With DFT-HSE06, we obtain for C10H8Cu2N8 [P21/c] a calculated band gap of 1.83 eV.
With DFT-r2SCAN, we obtain for InIrMg2O6 [#146] a formation energy of -1.89 eV per atom.
With DFT-r2SCAN, we obtain for CoMg15 [#187] a formation energy of 0.06 eV per atom.
With DFT-HSE06, we obtain for KHSO5·H2O [#15] a calculated band gap of 7.14 eV.